Computed values

| crystal | space group | theory | result |
|---|---|---|---|
| intermetallic Hf₂NbGa | No. 123 | r2SCAN | bulk modulus 125 GPa |
| Co4Be3B | P4/mmm | r2SCAN | permittivity at 633 nm (ε1) 1.0; permittivity at 633 nm (ε2) 18 |
| ordered Sn₀.₅Ge₀.₅F₃ | No. 225 | r2SCAN | mean Bader charge (Sn) 1.79 e; mean Bader charge (Ge) 2.81 e; mean Bader charge (F) -0.77 e |
| ZnPd₂AuO₆ (zinc palladium gold oxide) | No. 65 | HSE06 | sizes of the largest moments within atomic spheres (Pd) 0.31 μB |